First-principles data

Within r²SCAN, ZrCu2TeS2 [C2/m] is found to have a volume per atom of 21.2 Å3/atom.

Sc4TeSe3 [Pmmm] was studied in r²SCAN, where its volume per atom equals 21.7 Å3/atom.

BiRhTe [Pmn21] was studied in r²SCAN, where its volume per atom equals 24.5 Å3/atom.

Within r²SCAN, YMg14Ga [Amm2] is found to have a volume per atom of 22.7 Å3/atom.

Ti4TaRh3 [P4/mmm] was studied in r²SCAN, where its volume per atom equals 15.4 Å3/atom.

Within r²SCAN, NiSn2 [Fm-3m] is found to have a volume per atom of 20.1 Å3/atom.

AuRhTi2 [P4/mmm] was studied in r²SCAN, where its volume per atom equals 15.6 Å3/atom.

SnLaSr2Se5 [Cmc2_1] was studied in r²SCAN+rVV10, where its volume per atom equals 29.0 Å3/atom.

Within r²SCAN+rVV10, MnCe3Tl4Se8 [R-3m] is found to have a volume per atom of 29.1 Å3/atom.

Within r²SCAN, PdIr2RuLa6 [R3] is found to have a volume per atom of 30.0 Å3/atom.

Within r²SCAN, CdLi2K3F9 [P-3m1] is found to have a volume per atom of 13.5 Å3/atom.

CaKGeBr5 [C2/c] was studied in r²SCAN+rVV10, where its volume per atom equals 34.0 Å3/atom.